Calculations on YMg3Al8 (P3m1) with r²SCAN yield a color coordinate L* of 88, an a* of 2, a b* value of -2 and a CIE 1976 a,b chroma of 3.
Calculations on Ti8IrSi2 (C2/m) with r²SCAN yield a color coordinate L* of 78, an a* of 0.00, a b* value of 3 and a CIE 1976 a,b chroma of 3.
With r²SCAN, we obtain for Zr4ZnP (P4/mcc) a color coordinate L* of 80, an a* of 1, a b* value of 4 and a CIE 1976 a,b chroma of 4.
With r²SCAN, we obtain for Ni9IrGe2 (P4/mmm) a color coordinate L* of 85, an a* of 0.00, a b* value of 4 and a CIE 1976 a,b chroma of 4.